Task: estimate the r2SCAN result for tantalum vanadium germanide (TaVGe) (Pnma).
Answer: avg. Bader charge (Ta) 0.84 e, avg. Bader charge (V) 0.65 e and avg. Bader charge (Ge) -1.50 e

Q: What does r2SCAN give for Sr3GeO5 (I4cm)?
A: The effective mass of holes in the a–b plane is 1.4 m_0 and the hole effective mass along the c axis is 35 m_0.

Q: What does r2SCAN give for Sr2AlSi (P21/m)?
A: The N_4d(E_F) of Sr in states/(eV·Sr atom) is 0.50, the N_3p(E_F) of Al in states/(eV·Al atom) is 0.76 and the N_3p(E_F) of Si in states/(eV·Si atom) is 0.31.

Q: What does r2SCAN+U+rVV10 give for Sn3VBr8 (R-3m)?
A: The minimum vanadium–bromine bond distance d_min is 2.69 Å and the minimum tin–bromine bond distance d_min is 2.96 Å.

Q: What does r2SCAN give for the Mg-W-Ir compound MgW2Ir3 (P4/mmm)?
A: The C11 is 546 GPa, the C12 is 93.8 GPa, the C13 is 166 GPa, the C33 is 324 GPa, the C44 is 176 GPa and the C66 is 101 GPa.

Q: What does r2SCAN+rVV10 shifted to the HSE06 gap give for magnesium hydroxide chloride (P63mc)?
A: The real part of the refractive index at 589 nm with the electric field perpendicular to c is 1.70 and the refractive index n_c at 589 nm is 1.72.

Q: What does r2SCAN give for the Ca-Ag-Al compound Ca2AgAl (P21/m)?
A: The C44 is 25.3 GPa, the C55 is 12.9 GPa, the C66 is 14.6 GPa, the C15 is 2.9 GPa, the C25 is -0.4 GPa and the C35 is -6.8 GPa.

Task: estimate the r2SCAN+rVV10 result for barium indium selenide (Ba2InSe4) (P-1).
Answer: energy above the convex hull 2 meV per atom, E_coh 4.23 eV per atom and crystal density 5.30 g cm⁻³

Task: estimate the r2SCAN result for calcium magnesium sulfide (Ca3MgS4) (P4/mmm).
Answer: shear elastic modulus 44.7 GPa, E 109 GPa, Poisson ratio 0.22, crystal density 2.59 g cm⁻³, inverse volume compressibility 64.1 GPa and universal anisotropy 0.15

Task: estimate the r2SCAN result for the Ag-Ga-Sn compound Ag9Ga2Sn (P4/mmm).
Answer: B_0 94 GPa

Task: estimate the r2SCAN result for Ti2ON2 (P1).
Answer: C45 3.1 GPa, C46 -1.2 GPa and C56 -0.9 GPa

Task: estimate the r2SCAN result for Zr6Rh5Ir (Immm).
Answer: resistivity–mean free path product along the worst axis 13.9 ×10⁻¹⁶ Ω m²